Calculated properties

According to r²SCAN with HSE06 band edges, Si at an interstitial site (Si_{i}) in GaAl7N8 (Cm, monoclinic) (an ordered alloy, with the pure elements as reservoirs) (remark: a lower state may be missing; an unsure finite-size correction; not checked against measurements) has a formation energy with Fermi level in mid gap of 7.47 eV and a most stable charge with Fermi level in mid gap of 2 e.

At the harmonic transition-state theory on RPBE//rev-vdW-DF2 level, the C2H5 + O → CH3CH + OH reaction with all species adsorbed on Ir(111) shows a log10 of the forward rate constant in s⁻¹ (200 °C, per site at unit coverages) of 1.2, a log10 of the forward rate constant in s⁻¹ (300 °C, per site at unit coverages) of 3.2, a log10 of the forward rate constant in s⁻¹ (400 °C, per site at unit coverages) of 4.7 and a log10 of the backward rate constant in s⁻¹ (300 °C, per site at unit coverages) of 4.8.

According to optB88-vdW//rev-vdW-DF2, chlorine abstraction from adsorbed Al(Me-amd)Cl by the aluminum/iridium-terminated (110) face of IrAl to leave Al(Me-amd) and Cl on the surface (Me-amd: N,N'-dimethylacetamidinate) (remark: the same calculation in rev-vdW-DF2 missed its lab check) has an activation barrier from the adsorbed reactant of 0.54 eV.

At the scalar-relativistic ωB97M-V level, a pair of neutral H and Sr atoms in vacuum (lowest electronic state found, relative to the separate atoms) (remark: not checked against measurements) shows an interaction energy (0.05 Å apart) of 7320.8 eV, an interaction energy (0.07 Å apart) of 4588.6 eV, an interaction energy (0.1 Å apart) of 2695.7 eV, an interaction energy (0.125 Å apart) of 1879.5 eV, an interaction energy (0.15 Å apart) of 1367.7 eV and an interaction energy (0.2 Å apart) of 790.5 eV.

According to r2SCAN, an O atom (bonded to 3 Ga; 1.79 Å from the defect) at an O vacancy holding two H (charge +2; as one H on metal and a hydroxyl; the missing O was bonded to 1 In and 2 Ga; nearest metals Ga at 1.8 Å, In at 2.1 Å, Ga at 2.2 Å, In at 3.3 Å and Ga at 3.6 Å) in a-In-Ga-O (cation ratio In:Ga = 1:2) (remark: such values missed their lab check; a learned potential made the glass; the structure isn't a minimum in HSE06) has a quadrupole coupling C_Q of ¹⁷O of -4.29 MHz and a field-gradient asymmetry η of 0.73.

At the transition-state theory on r²SCAN+rVV10 level, Mo(C6H6)2 adsorbed on a full inhibitor layer of acetic acid (bound by AcOH + OH* → C2H3O2* + H2O; 5.4 per nm²), less one molecule per cell, on amorphous Al2O3 with 7.2 OH per nm² (1.11 nm² cell, gas at 10 Pa) (remark: not checked against measurements; a structure isn't fully relaxed; one patch of a glass that a learned potential made; the reference layer relaxed to a lower form; the slab has a lower form; with estimated vibrations) shows a log10 of the equilibrium fractional coverage by the intact molecule, ignoring reactions (250 °C) of -5.9.

According to RPBE//rev-vdW-DF2, the (111) surface of Rh (Fm-3m) (remark: not checked against measurements) has a surface energy of 1.80 J/m2.

At the one-shot HSE06 on r²SCAN+rVV10 orbitals and geometries level, a free-standing (011) film of 10 cation layers cut from monoclinic (P21/c) Hf0.5Zr0.5O2 (Hf and Zr in alternate planes, bare) (remark: not checked against measurements; the k-mesh can miss a band edge) shows an electron affinity (from the bulk band edge, mean of both faces) of 1.60 eV.

At the r2SCAN level, N at an interstitial site (N_{i}) in low quartz (SiO2) (charge +1) shows a Bader charge of O (mean over 5 atoms 3.1 Å from the defect's centre) of -1.60 e, a Bader charge of Si (one atom 3.3 Å from the defect's centre) of 3.23 e, a Bader charge of O (one atom 3.3 Å from the defect's centre) of -1.60 e and a Bader charge of Si (one atom 3.6 Å from the defect's centre) of 3.23 e.

At the r²SCAN+rVV10 level, single Y atom on a freestanding h-BN monolayer with a tetravacancy made by removing one boron atom and its three nearest neighbours (remark: this method missed its lab check) shows a binding energy (at its deepest site, against the free atom, positive if bound) of 2.83 eV, an energy relative to the free atom (at the transition state for passing through) of -2.78 eV, an energy relative to bulk Y (at its deepest site) of 1.50 eV, an energy relative to bulk Y (at the transition state for passing through) of 1.56 eV, an energy relative to an adatom on the pristine sheet (at its deepest site) of -2.22 eV and an energy relative to an adatom on the pristine sheet (at the transition state for passing through) of -2.16 eV.

According to r²SCAN+rVV10, the band of the symmetric N-H stretch of hydrogen-bonded NH2 bonded to Si (the higher in wavenumber of 2 such; 2 modes per cell) at the reacting site after the step N-MoF5* + N2H4 → N-MoF4(NHNH2)* + HF (earlier: MoF6 binds at N-H and loses F as HF; one surface proton had also moved) on β-Si3N4(0001) with 6.0 NH2 and 6.0 NH per nm² (1.5 nm² cell) (remark: not checked against measurements; the product may have lower forms) has an infrared intensity (per cell, field normal to the surface) of 22 km/mol.

According to r²SCAN on r²SCAN+rVV10 geometries, a C atom (bonded to 2 O) of gaseous carbon dioxide (CO2) (isolated molecule) has a Bader charge of C (ground state) of 2.23 e and a Bader charge of C (with the core hole, counting its charge) of 1.09 e.